DFT results

rhombohedral Mg$_2$CoZn$_3$ (R$\bar{3}$m) | HSE06 | C$_{33}$: 187.4 GPa | C$_{44}$: 58.09 GPa | Poisson's ratio (Hill): 0.245 | isotropic aggregate V$_P$: 5.367 km s⁻¹ | transverse wave speed c$_T$ in a polycrystalline solid: 3.118 km s⁻¹ | Θ$_D$ (elastic): 416.0 K